Simulation summary

Crystal & Case & Method & Remark & Result \\
\hline
amorphous InGaZnO4 (cooled at 270 K/ps) & O atom (bonded to 2 In and 2 Zn at 1.94 to 2.59 Å), defect-free, quenched sample 2 & HSE06 on r²SCAN geometries & such values missed their lab check; a learned potential made the glass & ¹⁷O C_Q 4.39 MHz \\
amorphous indium gallium zinc oxide with an atomic ratio of In:Ga:Zn = 4:1:1 & O atom (bonded to 4 In at 2.10 to 2.27 Å), pristine, quenched model 3 & HSE06 on r²SCAN geometries & such values missed their lab check; a learned potential made the glass & ¹⁷O C_Q 1.60 MHz \\
amorphous In-Ga-Zn oxide (In:Ga:Zn = 2:1:1) & O atom (bonded to 2 In, 1 Ga and 1 Zn; 3.98 Å from the defect) at interstitial H (charge -1; as a hydroxyl; nearest metals In at 2.5 Å, Zn at 2.6 Å, Ga at 2.6 Å, In at 2.6 Å and In at 3.0 Å) & r²SCAN & such values missed their lab check; a learned potential made the glass; it may ionize in a larger cell; metals trap two of the electrons, and in HSE06 such forms are almost never as stable as charge +1; includes a lasting rearrangement of the glass; the sign means little, as η is near 1 & ¹⁷O C_Q 1.75 MHz; EFG tensor asymmetry 0.99 \\
amorphous In-Ga-Zn oxide (In:Ga:Zn = 3:2:1) & O atom (bonded to 2 Ga and 1 Zn at 1.79 to 2.06 Å), defect-free, quenched sample 2 & r²SCAN with semicore states & such values missed their lab check; a learned potential made the glass & ¹⁷O C_Q 4.02 MHz \\